Simulation summary

Hf2CoIr in P4/mmm | DFT (r2SCAN) | electron occupation of the 5d subshell per hafnium atom: 3.1 | occupied Hf 5d band centre relative to E_F: -3.09 eV | electron occupation of the 3d subshell per cobalt atom: 7.7 | occupied Co 3d band centre relative to E_F: -2.64 eV | electron occupation of the 5d subshell per iridium atom: 7.9 | occupied Ir 5d band centre relative to E_F: -3.75 eV
monoclinic C₄H₂KN₅O₆ in P2₁/c | r²SCAN+rVV10 | electron occupation of the 2p subshell per nitrogen atom: 2.4 | occupied N 2p band center relative to the valence band maximum: -6.59 eV | electron occupation of the 1s subshell per hydrogen atom: 0.5 | occupied H 1s band center relative to the valence band maximum: -7.55 eV
orthorhombic K₃Au₅Pb in Imma | DFT (r2SCAN) | electron occupation of the 3p subshell per potassium atom: 6.0 | occupied K 3p band centre relative to E_F: -15.26 eV | electron occupation of the 5d subshell per gold atom: 9.8 | occupied Au 5d band centre relative to E_F: -4.34 eV | electron occupation of the 6s subshell per lead atom: 1.7 | occupied Pb 6s band centre relative to E_F: -8.85 eV
monoclinic Li₄CoTiO₆ in C2 | r²SCAN+U | electron occupation of the 3d subshell per cobalt atom: 6.9 | occupied Co 3d band center relative to the valence band maximum: -3.40 eV | electron occupation of the 3d subshell per titanium atom: 1.9 | occupied Ti 3d band center relative to the valence band maximum: -3.16 eV | electron occupation of the 2p subshell per oxygen atom: 5.1 | occupied O 2p band center relative to the valence band maximum: -2.30 eV
SrO in P63/mmc | DFT (r2SCAN) | electron occupation of the 2p subshell per oxygen atom: 5.4 | occupied O 2p band center relative to the valence band maximum: -1.20 eV
NdNiIn4 in Cmcm | DFT (r2SCAN) | electron occupation of the 5d subshell per neodymium atom: 2.3 | occupied Nd 5d band centre relative to E_F: -2.28 eV | electron occupation of the 3d subshell per nickel atom: 8.9 | occupied Ni 3d band centre relative to E_F: -1.89 eV | electron occupation of the 5s subshell per indium atom: 1.1 | occupied In 5s band centre relative to E_F: -5.79 eV
Ba3Pt2ScO9 in P-3m1 | DFT (r2SCAN) | electron occupation of the 2p subshell per oxygen atom: 5.1 | occupied O 2p band centre relative to E_F: -2.87 eV
orthorhombic Sr₂OBr₂ in Ibam | r²SCAN+rVV10 | electron occupation of the 2p subshell per oxygen atom: 5.4 | occupied O 2p band center relative to the valence band maximum: -0.39 eV | electron occupation of the 4p subshell per bromine atom: 5.7 | occupied Br 4p band center relative to the valence band maximum: -2.13 eV
trigonal LiGeSbSe₃ in P3m1 | DFT (r2SCAN) | electron occupation of the 4p subshell per selenium atom: 4.6 | occupied Se 4p band center relative to the valence band maximum: -2.91 eV
monoclinic K₃Tl₂AcO₆ in C2/m | DFT (r2SCAN) | electron occupation of the 3p subshell per potassium atom: 5.9 | occupied K 3p band center relative to the valence band maximum: -12.41 eV | electron occupation of the 6s subshell per thallium atom: 0.9 | occupied Tl 6s band center relative to the valence band maximum: -4.89 eV | electron occupation of the 6p subshell per thallium atom: 0.7 | occupied Tl 6p band center relative to the valence band maximum: -2.21 eV
orthorhombic K₂HI in Pnma | r²SCAN+rVV10 | electron occupation of the 3p subshell per potassium atom: 6.0 | occupied K 3p band center relative to the valence band maximum: -13.18 eV | electron occupation of the 1s subshell per hydrogen atom: 1.6 | occupied H 1s band center relative to the valence band maximum: -0.23 eV | electron occupation of the 5p subshell per iodine atom: 5.7 | occupied I 5p band center relative to the valence band maximum: -1.86 eV
rhombohedral Rb₃Na₃CdI₈ in R3̄m | r²SCAN+rVV10 | electron occupation of the 4p subshell per rubidium atom: 6.0 | occupied Rb 4p band center relative to the valence band maximum: -9.68 eV | electron occupation of the 4d subshell per cadmium atom: 10 | occupied Cd 4d band center relative to the valence band maximum: -7.31 eV | electron occupation of the 5p subshell per iodine atom: 5.7 | occupied I 5p band center relative to the valence band maximum: -0.82 eV
monoclinic YbCuGa₃ in C2/m | DFT (r2SCAN) | electron occupation of the 4s subshell per gallium atom: 1.0 | occupied Ga 4s band centre relative to E_F: -6.60 eV | electron occupation of the 4p subshell per gallium atom: 2.2 | occupied Ga 4p band centre relative to E_F: -3.44 eV
trigonal Mg₂Zr₃TiC₂ in P3m1 | DFT (r2SCAN) | electron occupation of the 4d subshell per zirconium atom: 3.0 | occupied Zr 4d band centre relative to E_F: -2.14 eV | electron occupation of the 3d subshell per titanium atom: 2.8 | occupied Ti 3d band centre relative to E_F: -1.81 eV | electron occupation of the 2p subshell per carbon atom: 3.3 | occupied C 2p band centre relative to E_F: -3.28 eV
Sr2Mg2Pt in C2/c | DFT (r2SCAN) | electron occupation of the 5d subshell per platinum atom: 9.5 | occupied Pt 5d band centre relative to E_F: -3.07 eV
Ag4Au3Ga2 in C2/m | DFT (r2SCAN) | electron occupation of the 4d subshell per silver atom: 9.8 | occupied Ag 4d band centre relative to E_F: -5.01 eV | electron occupation of the 5d subshell per gold atom: 9.7 | occupied Au 5d band centre relative to E_F: -4.77 eV | electron occupation of the 4s subshell per gallium atom: 1.5 | occupied Ga 4s band centre relative to E_F: -6.45 eV
rhombohedral Ni(SO₄)₂ in R3 | r²SCAN+U | electron occupation of the 3d subshell per nickel atom: 8.1 | occupied Ni 3d band center relative to the valence band maximum: -2.56 eV | electron occupation of the 3p subshell per sulfur atom: 1.2 | occupied S 3p band center relative to the valence band maximum: -6.15 eV | electron occupation of the 2p subshell per oxygen atom: 4.8 | occupied O 2p band center relative to the valence band maximum: -3.19 eV
tetragonal IrPd₃In₄ in P4/mmm | DFT (r2SCAN) | electron occupation of the 5d subshell per iridium atom: 8.2 | occupied Ir 5d band centre relative to E_F: -2.80 eV | electron occupation of the 4d subshell per palladium atom: 9.4 | occupied Pd 4d band centre relative to E_F: -3.40 eV | electron occupation of the 5s subshell per indium atom: 1.0 | occupied In 5s band centre relative to E_F: -7.03 eV
tetragonal KRaBiO₄ in I4mm | DFT (r2SCAN) | electron occupation of the 3p subshell per potassium atom: 6.0 | occupied K 3p band center relative to the valence band maximum: -11.81 eV | electron occupation of the 6s subshell per bismuth atom: 1.0 | occupied Bi 6s band center relative to the valence band maximum: -8.38 eV | electron occupation of the 6p subshell per bismuth atom: 1.1 | occupied Bi 6p band center relative to the valence band maximum: -3.48 eV
monoclinic Na₃AgNp₂Te₆ in C2/m | r²SCAN+rVV10 | electron occupation of the 4d subshell per silver atom: 9.9 | occupied Ag 4d band center relative to the valence band maximum: -3.30 eV | electron occupation of the 6d subshell per neptunium atom: 2.3 | electron occupation of the 5f subshell per neptunium atom: 4.0 | occupied Np 5f band center relative to the valence band maximum: -1.11 eV | electron occupation of the 5s subshell per tellurium atom: 1.7
triclinic C₁₄H₁₃BrN₂PdS in P1̄ | r²SCAN+rVV10 | electron occupation of the 2p subshell per nitrogen atom: 3.2 | occupied N 2p band center relative to the valence band maximum: -5.23 eV | electron occupation of the 1s subshell per hydrogen atom: 0.7 | occupied H 1s band center relative to the valence band maximum: -5.71 eV | electron occupation of the 4d subshell per palladium atom: 8.8 | occupied Pd 4d band center relative to the valence band maximum: -1.92 eV
monoclinic MnFeSb₆ in C2/m | r²SCAN+rVV10 | electron occupation of the 5p subshell per antimony atom: 3.3 | occupied Sb 5p band centre relative to E_F: -3.10 eV
CeRh2Si2 in I4/mmm | DFT (r2SCAN) | electron occupation of the 3p subshell per silicon atom: 2.7 | occupied Si 3p band centre relative to E_F: -3.78 eV
half-Heusler LiInSn in F4̄3m | DFT (r2SCAN) | electron occupation of the 5p subshell per tin atom: 2.8 | occupied Sn 5p band centre relative to E_F: -3.09 eV
cubic ZrCoIrIn in F4̄3m | DFT (r2SCAN) | electron occupation of the 5s subshell per indium atom: 1.1 | occupied In 5s band centre relative to E_F: -6.82 eV | electron occupation of the 5p subshell per indium atom: 2.5 | occupied In 5p band centre relative to E_F: -3.40 eV
monoclinic Tl₃PuF₇ in Cm | r²SCAN+U | electron occupation of the 5f subshell per plutonium atom: 4.6 | occupied Pu 5f band center relative to the valence band maximum: -1.38 eV | electron occupation of the 2p subshell per fluorine atom: 5.5 | occupied F 2p band center relative to the valence band maximum: -2.98 eV
orthorhombic Nb₂CoIr₅ in Amm2 | DFT (r2SCAN) | electron occupation of the 4d subshell per niobium atom: 4.2 | occupied Nb 4d band centre relative to E_F: -3.31 eV | electron occupation of the 3d subshell per cobalt atom: 7.7 | occupied Co 3d band centre relative to E_F: -2.30 eV | electron occupation of the 5d subshell per iridium atom: 7.9 | occupied Ir 5d band centre relative to E_F: -3.54 eV
monoclinic CuHPO₃·2H₂O in P2₁/c | r²SCAN+rVV10 | electron occupation of the 2p subshell per oxygen atom: 5.1 | occupied O 2p band center relative to the valence band maximum: -4.06 eV
tetragonal GdCoOsSi₂ in I4̄m2 | DFT (r2SCAN) | electron occupation of the 5d subshell per gadolinium atom: 2.2 | occupied Gd 5d band centre relative to E_F: -2.97 eV | electron occupation of the 4f subshell per gadolinium atom: 7.1 | occupied Gd 4f band centre relative to E_F: -4.95 eV | electron occupation of the 3d subshell per cobalt atom: 8.0 | occupied Co 3d band centre relative to E_F: -1.70 eV
HfCo4Si2 in P42/mnm | DFT (r2SCAN) | electron occupation of the 5d subshell per hafnium atom: 3.3 | occupied Hf 5d band centre relative to E_F: -2.99 eV | electron occupation of the 3d subshell per cobalt atom: 7.8 | occupied Co 3d band centre relative to E_F: -2.59 eV | electron occupation of the 3p subshell per silicon atom: 3.2 | occupied Si 3p band centre relative to E_F: -4.26 eV
C10H8N2O6V2Zn in P-1 | r²SCAN+rVV10 | electron occupation of the 3d subshell per vanadium atom: 2.9 | occupied V 3d band center relative to the valence band maximum: -3.47 eV | electron occupation of the 2p subshell per carbon atom: 2.8 | occupied C 2p band center relative to the valence band maximum: -4.71 eV | electron occupation of the 2p subshell per oxygen atom: 4.8 | occupied O 2p band center relative to the valence band maximum: -2.54 eV
monoclinic PrVO₃ in P2₁/c | r²SCAN+U | electron occupation of the 5d subshell per praseodymium atom: 1.2 | occupied Pr 5d band center relative to the valence band maximum: -4.67 eV | electron occupation of the 3d subshell per vanadium atom: 3.1 | occupied V 3d band center relative to the valence band maximum: -2.52 eV | electron occupation of the 2p subshell per oxygen atom: 5.0 | occupied O 2p band center relative to the valence band maximum: -4.19 eV